Within ωB97M-V//ωB97X-D3(BJ), the gas-phase dissociative electron attachment e⁻ + ZnMe(StBu) → Zn(StBu) + CH3⁻ (remark: not checked against measurements) is found to have an E<sub>th</sub> (thermochemical, 0 K) of 3.09 eV.

Within ωB97M-V//ωB97X-D3(BJ), the gas-phase dissociative ionization e⁻ + MoCpH2 → MoCpH + H⁺ + 2 e⁻ (remark: not checked against measurements; a ground state's spin is unsure) is found to have an E<sub>th</sub> (thermochemical, 0 K) of 16.26 eV.

Within ωB97M-V//ωB97X-D3(BJ), the electron-induced loss of a singly charged hydrogen cation from gas-phase Co(O)H<sub>2</sub> leaving neutral Co(O)H and 2 free electrons (remark: not checked against measurements; unsure, as CCSD(T) disagrees; the double hybrid and the other functionals disagree; a species has a lower, rearranged form; the neutral has a lower form) is found to have an E<sub>th</sub> (thermochemical, 0 K) of 14.83 eV.

the gas-phase dissociative electron attachment e⁻ + CF3CF=CH2 → CF3CFCH⁻ + H (parent molecule: 2,3,3,3-tetrafluoropropene) was studied in r²SCAN-D4//ωB97X-D3(BJ) (remark: not checked against measurements), where its E<sub>th</sub> (thermochemical, 0 K) equals 2.61 eV.

the gas-phase dissociative electron attachment e⁻ + GeH2(PMe3) → GeH(PMe3) + H⁻ was studied in r²SCAN-D4//ωB97X-D3(BJ) (remark: not checked against measurements), where its E<sub>th</sub> (thermochemical, 0 K) equals 2.18 eV.

Within r²SCAN-D4//ωB97X-D3(BJ), the gas-phase dissociative ionization e⁻ + TeH(OMe) → TeH⁺ + OCH3 + 2 e⁻ (remark: not checked against measurements) is found to have an E<sub>th</sub> (thermochemical, 0 K) of 10.87 eV.

the gas-phase dissociative ionization e⁻ + BH(CO) → B(CO) + H⁺ + 2 e⁻ was studied in B2GP-PLYP-D3(BJ)//ωB97X-D3(BJ) (remark: not checked against measurements), where its E<sub>th</sub> (thermochemical, 0 K) equals 17.98 eV.

Within PBE0-D3(BJ)//ωB97X-D3(BJ), the gas-phase dissociative ionization e⁻ + IrOI2 → IrI2 + O⁺ + 2 e⁻ (remark: not checked against measurements) is found to have an E<sub>th</sub> (thermochemical, 0 K) of 18.17 eV.

Within PBE0-D3(BJ)//ωB97X-D3(BJ), the gas-phase dissociative ionization e⁻ + Zn(allyl)Cl → Zn(allyl)⁺ + Cl + 2 e⁻ (remark: not checked against measurements) is found to have an E<sub>th</sub> (thermochemical, 0 K) of 11.42 eV.

the gas-phase ion-pair formation e⁻ + n-C3F7 → C2F4⁺ + CF3⁻ + e⁻ (parent molecule: heptafluoropropyl radical) was studied in r²SCAN-D4//ωB97X-D3(BJ) (remark: not checked against measurements), where its E<sub>th</sub> (thermochemical, 0 K) equals 9.83 eV.

Within ωB97M-V//ωB97X-D3(BJ), the gas-phase dissociative ionization e⁻ + InMe3(CO) → InMe2(CO)⁺ + CH3 + 2 e⁻ (remark: not checked against measurements) is found to have an E<sub>th</sub> (thermochemical, 0 K) of 8.36 eV.

Within r²SCAN-D4//ωB97X-D3(BJ), the gas-phase dissociative electron attachment e⁻ + Si(NH2)(OMe)2 → Si(OMe)2 + NH2⁻ (remark: not checked against measurements) is found to have an E<sub>th</sub> (thermochemical, 0 K) of 2.04 eV.

Within PBE0-D3(BJ)//ωB97X-D3(BJ), electron-impact cracking of Bi(SiH<sub>3</sub>)<sub>3</sub> gas to Bi(SiH<sub>3</sub>)<sub>2</sub>⁺ + SiH<sub>3</sub> + 2e⁻ (remark: not checked against measurements) is found to have an E<sub>th</sub> (thermochemical, 0 K) of 9.79 eV.

the gas-phase DEA channel CoH(CO)<sub>3</sub> + e⁻ → CoH(CO)<sub>2</sub>⁻ + CO was studied in r²SCAN-D4//ωB97X-D3(BJ) (remark: not checked against measurements; the double hybrid and the other functionals disagree), where its E<sub>th</sub> (thermochemical, 0 K) equals 0.19 eV.

the gas-phase dissociative electron attachment e⁻ + GaMe2(CH2SiMe3) → GaMe2⁻ + CH2SiMe3 was studied in r²SCAN-D4//ωB97X-D3(BJ) (remark: not checked against measurements), where its E<sub>th</sub> (thermochemical, 0 K) equals 2.18 eV.

the gas-phase ion-pair formation e⁻ + AlH2(OtBu) → AlH(OtBu)⁺ (rearranged) + H⁻ + e⁻ was studied in r²SCAN-D4//ωB97X-D3(BJ) (remark: not checked against measurements), where its E<sub>th</sub> (thermochemical, 0 K) equals 9.38 eV.

the gas-phase dissociative ionization e⁻ + GaMe2(nBu) → GaMe(nBu)⁺ + CH3 + 2 e⁻ was studied in r²SCAN-D4//ωB97X-D3(BJ) (remark: not checked against measurements), where its E<sub>th</sub> (thermochemical, 0 K) equals 8.59 eV.

the gas-phase dissociative electron attachment e⁻ + BBr3(NCMe) → BBr2(NCMe) + Br⁻ (NCMe: acetonitrile) was studied in r²SCAN-D4//ωB97X-D3(BJ) (remark: not checked against measurements), where its E<sub>th</sub> (thermochemical, 0 K) equals -0.60 eV.

Within CCSD(T)//ωB97X-D3(BJ), the reaction RuH<sub>2</sub>F<sub>2</sub>(g) + e⁻ → RuH<sub>2</sub>F⁻(g) + F(g) (remark: not checked against measurements) is found to have an E<sub>th</sub> (thermochemical, 0 K) of 2.72 eV.

Within ωB97M-V//ωB97X-D3(BJ), the gas-phase dissociative electron attachment e⁻ + GeH2(NMe2) → GeH2 + NMe2⁻ (remark: not checked against measurements) is found to have an E<sub>th</sub> (thermochemical, 0 K) of 1.54 eV.

electron-impact ion-pair formation from gas-phase SiF<sub>2</sub>Br giving SiF<sub>2</sub>⁺ and Br⁻ was studied in CCSD(T)//ωB97X-D3(BJ) (remark: not checked against measurements), where its E<sub>th</sub> (thermochemical, 0 K) equals 9.36 eV.

electron-impact ion-pair formation from gas-phase CrOCl giving CrCl⁺ and O⁻ was studied in CCSD(T)//ωB97X-D3(BJ) (remark: not checked against measurements; some of this molecule's thresholds have a large triples correction), where its E<sub>th</sub> (thermochemical, 0 K) equals 12.00 eV.

the gas-phase ion-pair formation e⁻ + PH(NHMe)2 → P(NHMe)2⁺ + H⁻ + e⁻ was studied in r²SCAN-D4//ωB97X-D3(BJ) (remark: not checked against measurements), where its E<sub>th</sub> (thermochemical, 0 K) equals 8.06 eV.

Within B2GP-PLYP-D3(BJ)//ωB97X-D3(BJ), electron-impact ion-pair formation from gas-phase Si(O)H<sub>2</sub> giving SiH<sub>2</sub>⁺ and O⁻ (remark: not checked against measurements) is found to have an E<sub>th</sub> (thermochemical, 0 K) of 13.83 eV.

Within r²SCAN-D4//ωB97X-D3(BJ), the electron-induced loss of a singly charged fluorine cation from gas-phase TiF<sub>4</sub>(CO) leaving neutral TiF<sub>3</sub>(CO) and 2 free electrons (remark: not checked against measurements) is found to have an E<sub>th</sub> (thermochemical, 0 K) of 23.17 eV.

the gas-phase dissociative electron attachment e⁻ + HtBu-amd → (CH3)3CNHC(CH2)NC(CH3)3 + H⁻ (parent molecule: N,N'-di-tert-butylacetamidine) was studied in B2GP-PLYP-D3(BJ)//ωB97X-D3(BJ) (remark: not checked against measurements), where its E<sub>th</sub> (thermochemical, 0 K) equals 3.54 eV.

Within CCSD(T)//ωB97X-D3(BJ), SiH<sub>3</sub>SiH⁺ formation from gas-phase Si<sub>2</sub>H<sub>5</sub> (e⁻ + Si<sub>2</sub>H<sub>5</sub> → SiH<sub>3</sub>SiH⁺ + H + 2e⁻) (remark: not checked against measurements) is found to have an E<sub>th</sub> (thermochemical, 0 K) of 11.32 eV.

the gas-phase dissociative ionization e⁻ + GaMe2Ph → GaMePh⁺ + CH3 + 2 e⁻ was studied in B2GP-PLYP-D3(BJ)//ωB97X-D3(BJ) (remark: not checked against measurements), where its E<sub>th</sub> (thermochemical, 0 K) equals 9.00 eV.

electron-impact cracking of RuI(CO)<sub>3</sub> gas to RuI(CO)<sub>2</sub>⁺ + CO + 2e⁻ was studied in r²SCAN-D4//ωB97X-D3(BJ) (remark: not checked against measurements), where its E<sub>th</sub> (thermochemical, 0 K) equals 9.84 eV.

the reaction HCHO(g) + e⁻ → HCO(g) + H⁻(g) was studied in r²SCAN-D4//ωB97X-D3(BJ) (remark: not checked against measurements), where its E<sub>th</sub> (thermochemical, 0 K) equals 2.88 eV.

Within PBE0-D3(BJ)//ωB97X-D3(BJ), electron-impact cracking of Co(SiCl<sub>3</sub>)(CO) gas to Co(CO)⁺ + SiCl<sub>3</sub> + 2e⁻ (remark: not checked against measurements) is found to have an E<sub>th</sub> (thermochemical, 0 K) of 9.80 eV.

Within CCSD(T)//ωB97X-D3(BJ), NbCl<sub>3</sub>⁺ formation from gas-phase NbOCl<sub>3</sub> (e⁻ + NbOCl<sub>3</sub> → NbCl<sub>3</sub>⁺ + O + 2e⁻) (remark: not checked against measurements; some of this molecule's thresholds have a large triples correction) is found to have an E<sub>th</sub> (thermochemical, 0 K) of 15.64 eV.